Calculated properties

InSc6N7 in I4/mmm, #139 / SevenNet-l3i5 (machine-learned potential) / elastic stiffness coefficient c44 126.0 GPa / Poisson's ratio (Hill) 0.236
Zr3NbCu2 in P4/mmm / PET-MAD-S 1.6 (machine-learned potential) / elastic stiffness coefficient c44 51.40 GPa / Poisson's ratio (Hill) 0.383
Sn6Cu5Au in P-31m, #162 / PET-OMat-S (machine-learned potential) / elastic stiffness coefficient c44 33.51 GPa / Poisson's ratio (Hill) 0.313 / longitudinal sound velocity v_l (polycrystalline) 3.609 km/s / speed of sound (shear waves, polycrystal) 1.882 km/s / Debye temperature Θ_D from the average sound velocity 230.0 K
NiCoFeMn in P3m1, #156 / MEAM (force field) / elastic stiffness coefficient c44 53.05 GPa / Poisson's ratio (Hill) 0.342 / longitudinal sound velocity v_l (polycrystalline) 5.686 km/s / speed of sound (shear waves, polycrystal) 2.788 km/s / Debye temperature Θ_D from the average sound velocity 412.5 K [measured: NiCoFeMn (Fm-3m): Poisson's ratio 0.22 (polycrystal)]
SnCuCa in P-62m, #189 / PET-OMAD-S (machine-learned potential) / elastic stiffness coefficient c44 41.67 GPa / Poisson's ratio (Hill) 0.273 / longitudinal sound velocity v_l (polycrystalline) 4.143 km/s / speed of sound (shear waves, polycrystal) 2.315 km/s / Debye temperature Θ_D from the average sound velocity 278.1 K
Al3PdCa3Ge2 in P-62m, #189 / PBEsol / elastic stiffness coefficient c44 67.64 GPa / Poisson's ratio (Hill) 0.217 / longitudinal sound velocity v_l (polycrystalline) 5.736 km/s / speed of sound (shear waves, polycrystal) 3.448 km/s / Debye temperature Θ_D from the average sound velocity 418.6 K
2H-barium nickelate in P63/mmc, #194 / HISS+SOC / elastic stiffness coefficient c44 3.93 GPa / Poisson's ratio (Hill) 0.374
BiSn3LiTe5 in R3m, #160 / PET-OMAD-S (machine-learned potential) / elastic stiffness coefficient c44 25.23 GPa / Poisson's ratio (Hill) 0.282 / longitudinal sound velocity v_l (polycrystalline) 2.885 km/s / speed of sound (shear waves, polycrystal) 1.589 km/s / Debye temperature Θ_D from the average sound velocity 169.5 K
ScBaAs in P4/nmm, #129 / PET-MAD-S 1.6 (machine-learned potential) / elastic stiffness coefficient c44 2.99 GPa / Poisson's ratio (Hill) 0.321 / longitudinal sound velocity v_l (polycrystalline) 2.987 km/s / speed of sound (shear waves, polycrystal) 1.532 km/s / Debye temperature Θ_D from the average sound velocity 159.5 K
La6MoO12 in R-3 / SevenNet-l3i5 (machine-learned potential) / elastic stiffness coefficient c44 49.07 GPa / Poisson's ratio (Hill) 0.320
Zr4YN4 in I4/m, #87 / PET-OMAD-S (machine-learned potential) / elastic stiffness coefficient c44 93.69 GPa / Poisson's ratio (Hill) 0.238 / longitudinal sound velocity v_l (polycrystalline) 7.130 km/s / speed of sound (shear waves, polycrystal) 4.182 km/s / Debye temperature Θ_D from the average sound velocity 577.7 K
FeCr3 in R-3m, #166 / MEAM (force field) / elastic stiffness coefficient c44 87.48 GPa / Poisson's ratio (Hill) 0.288 / longitudinal sound velocity v_l (polycrystalline) 6.674 km/s / speed of sound (shear waves, polycrystal) 3.642 km/s / Debye temperature Θ_D from the average sound velocity 530.3 K
Si2Ge in P43212, #96 / PBEsol / elastic stiffness coefficient c44 56.09 GPa / Poisson's ratio (Hill) 0.191 / hardness (Vickers, empirical estimate) 8.404 GPa / longitudinal sound velocity v_l (polycrystalline) 6.176 km/s / speed of sound (shear waves, polycrystal) 3.819 km/s / Debye temperature Θ_D from the average sound velocity 472.6 K
ordered Ba0.5Sr0.5O in P4/mmm, #123 / PBEsol / elastic stiffness coefficient c44 42.20 GPa / Poisson's ratio (Hill) 0.270 / longitudinal sound velocity v_l (polycrystalline) 5.069 km/s / speed of sound (shear waves, polycrystal) 2.846 km/s / Debye temperature Θ_D from the average sound velocity 354.1 K
GaZr4Si in P4/mcc, #124 / SevenNet-0 (machine-learned potential) / elastic stiffness coefficient c44 36.74 GPa / Poisson's ratio (Hill) 0.369 / longitudinal sound velocity v_l (polycrystalline) 4.870 km/s / speed of sound (shear waves, polycrystal) 2.220 km/s / Debye temperature Θ_D from the average sound velocity 273.9 K
Ga3IrLa in I4mm, #107 / PET-OMat-S (machine-learned potential) / elastic stiffness coefficient c44 27.35 GPa / Poisson's ratio (Hill) 0.360 / longitudinal sound velocity v_l (polycrystalline) 3.614 km/s / speed of sound (shear waves, polycrystal) 1.689 km/s / Debye temperature Θ_D from the average sound velocity 207.5 K
Cu4PtCo in P-3m1, #164 / PET-OMat-S (machine-learned potential) / elastic stiffness coefficient c44 49.18 GPa / Poisson's ratio (Hill) 0.329 / longitudinal sound velocity v_l (polycrystalline) 4.716 km/s / speed of sound (shear waves, polycrystal) 2.382 km/s / Debye temperature Θ_D from the average sound velocity 342.3 K
Co2PdNi in P3m1 / MACE-MPA-0 (machine-learned potential) / elastic stiffness coefficient c44 54.61 GPa / Poisson's ratio (Hill) 0.330
Pd8Te in I4/mmm, #139 / PET-MAD-S 1.6 (machine-learned potential) / elastic stiffness coefficient c44 44.18 GPa / Poisson's ratio (Hill) 0.410 / longitudinal sound velocity v_l (polycrystalline) 4.129 km/s / speed of sound (shear waves, polycrystal) 1.615 km/s / Debye temperature Θ_D from the average sound velocity 218.5 K
Al3CuNi in P3m1, #156 / MACE-MPA-0 (machine-learned potential) / elastic stiffness coefficient c44 74.13 GPa / Poisson's ratio (Hill) 0.252
Fe2BaP2O8 in R-3, #148 / MACE-MPA-0 (machine-learned potential) / elastic stiffness coefficient c44 17.22 GPa / Poisson's ratio (Hill) 0.333
Sn4ZnCo2 in R-3m, #166 / MACE-MPA-0 (machine-learned potential) / elastic stiffness coefficient c44 36.48 GPa / Poisson's ratio (Hill) 0.295 / longitudinal sound velocity v_l (polycrystalline) 4.088 km/s / speed of sound (shear waves, polycrystal) 2.204 km/s / Debye temperature Θ_D from the average sound velocity 272.0 K
Ni2Ti in P63/mmc, #194 / MEAM (force field) / elastic stiffness coefficient c44 58.15 GPa / Poisson's ratio (Hill) 0.307 / longitudinal sound velocity v_l (polycrystalline) 5.925 km/s / speed of sound (shear waves, polycrystal) 3.125 km/s / Debye temperature Θ_D from the average sound velocity 445.1 K
Pt3Fe2V in P4/mmm, #123 / PET-OMat-S (machine-learned potential) / elastic stiffness coefficient c44 113.8 GPa / Poisson's ratio (Hill) 0.287 / longitudinal sound velocity v_l (polycrystalline) 4.671 km/s / speed of sound (shear waves, polycrystal) 2.554 km/s / Debye temperature Θ_D from the average sound velocity 351.1 K